{"compound": "c-[C(C(CH3)2)CH(O)CHC(CH2)CHCH]* + O* → c-[C(C(CH2)(CH3))CH(O)CHC(CH2)CHCH]* + OH* on Ru(0001)", "method": "harmonic transition-state theory on r²SCAN+rVV10//rev-vdW-DF2", "remark": "the same calculation in rev-vdW-DF2 missed its lab check on barriers", "200 °C forward rate constant per site at unit coverages, log10(k/s⁻¹)": 3.0, "300 °C forward rate constant per site at unit coverages, log10(k/s⁻¹)": 4.8, "400 °C forward rate constant per site at unit coverages, log10(k/s⁻¹)": 6.0, "log10(k_rev/s⁻¹) at 300 °C, per site at unit coverages": 3.7}
{"compound": "Mo(C6H6)2(a) → Mo(C6H6)(a) + C6H6(a) on the molybdenum (321) surface", "method": "harmonic transition-state theory on r²SCAN+rVV10//rev-vdW-DF2", "remark": "the same calculation in rev-vdW-DF2 missed its lab check on barriers; DFT didn't follow the whole path", "log10(k1/s⁻¹), forward step, T = 200 °C": 9.9, "log10(k1/s⁻¹), forward step, T = 300 °C": 10.3, "log10(k1/s⁻¹), forward step, T = 400 °C": 10.5, "log10(k_rev/s⁻¹) at 300 °C, per site at unit coverages": -0.9, "log10 of the reactive sticking coefficient at 300 °C": 0.0}